Calculated properties

Li2PtH6 [Fm-3m], Bi substituting for Pt, 1 in 8 by AM05 => energy of substitution 7.02 eV
Ga₆Fe₆Sc [C2/m], Al_Ga (site 2 of 3), 1 in 12 by HSE06 (remark: doubtful: it includes the strain energy of another functional's geometry) => energy of substitution -0.13 eV
Rb2K2CdP2 [R-3m], Sr substituting for Rb, 1 in 8 by r2SCAN+D3(BJ) => energy of substitution -0.33 eV
CaGe₂O₅ [P1̄], Ta_Ca, 1 in 4 by r2SCAN => energy of substitution 5.08 eV